| Crystal | Case | Functional | Remark | d<sub>min</sub>(Zr_ads-Ti_surf) [Å] |
|---|---|---|---|---|
| Zr(NEtMe)4 adsorbed on bare Ti(0001) | coverage 0.64 per nm², intact | rev-vdW-DF2 | at best metastable, as a reacted form is lower in r2SCAN+rVV10 | 2.77 |